DFT results

## zinc-blende indium phosphide (F-43m), complex of a sulfur-for-phosphorus substitution and a beryllium-for-indium substitution (S_P–Be_In), charge 0, atom: S with 1 Be at 2.36 Å and 3 In at 2.64 Å, part of the defect
PBEsol ΔSCF on r2SCAN geometries results
remark: such values missed their lab check, which had only other elements; one k-point can split like atoms by about 0.3 eV
S 2p core-level binding energy shift relative to substitutional S on the P site in charge state +1: -0.26 eV